Calculated properties

compound & system & method & remark & segregation energy of the defect from the MoSi2 lattice interior (negative = trapped at the boundary) [eV] \\
\hline
diffusion of the interstitial N along the coincidence interface of tetragonal MoSi2(110) with β-Si3N4(0001) & matched at 3:1 surface cells, rotated by 29.9°, Si3N4 strained by 3.1% and 2.8% & PBEsol & the same calculation in r2SCAN missed its lab check; an idealized interface & -3.92 \\
diffusion of the Si self-interstitial along the coincidence interface of tetragonal MoSi2(110) with two sheets of graphene & matched at 4:13 surface cells, rotated by 13.9°, graphene strained by 2.1% and 1.8% & r2SCAN+rVV10 & the same calculation in r2SCAN missed its lab check; an idealized interface & -4.09 \\